Calculated properties

Q: What does HISS give for an O vacancy with added H near the interface of amorphous HfO2 on amorphous Al2O3 (5.0 Å into the amorphous Al2O3 from interface 1) (remark: one site in one model; one charge is only metastable; the glass itself may hold the carrier; the passivant doesn't stay bonded at the defect; includes a wider rearrangement of the stack; an unsure charge correction; its depth differs with its charge; the same calculation in HSE06 missed its lab check)?
A: The (+3/+2) charge transition level above the a-HfO$_{2}$ VBM is 6.83 eV.

Q: What does HISS give for oxygen vacancy (V_O) close to the interface between amorphous HfO$_{2}$ and amorphous SiO$_{2}$ (at a depth of 1.5 Å in amorphous SiO$_{2}$ from interface 1) (remark: one site in one model; the same calculation in HSE06 missed its lab check)?
A: The (+2/0) charge transition level above the a-HfO$_{2}$ VBM is 4.02 eV.